Crystal, Symmetry, System, Theory, Theoretical electronic band gap [eV]
BiInRh (110) surface, F-43m, 11.4 Å thick layer, DFT (PBEsol), 0.00